## Ru(C2H5)Cp(CO)2* → Ru(C2H4)Cp(CO)2* + H* on Ru(0001) precovered with 7.5 CO per nm², surface cell area 1.59 nm²
RPBE//rev-vdW-DF2 results
TS energy vs. gas-phase reactant: 2.86 eV
ETS(covered) − ETS(clean), both relative to the gas phase: 2.22 eV